{"formula": "otherwise H-covered Si(110)", "case": "band of the bend of SiH bonded to three Si (the lower in wavenumber of 2 such; 2 modes per cell) at the reacting site after the step Ge2H6(g) → GeH3* + GeH3* (at two bonded surface atoms (bare Si and bare Ge)), 1.3 nm² cell", "xc": "PBEsol", "remark": "the product may have lower forms", "intensity-weighted ⟨ν̃_harm⟩ [cm⁻¹]": 577}
{"formula": "bixbyite In2O3", "sg": "Ia-3, #206", "case": "Al dopant on an In site adjacent to a Mo dopant on an In site, charge +1, spin 1, on the In site with 6 O at a mean 2.18 Å and the In site with 6 O at a mean 2.19 Å, about C1 symmetry, nucleus: O with 1 Mo at 2.01 Å, 1 Al at 2.15 Å and 2 In at 2.25 to 2.28 Å, 2.01 Å from the atom with the most spin", "xc": "r2SCAN on HSE06 geometries", "net unpaired spin inside the atomic Voronoi polyhedron [electrons]": 0.041}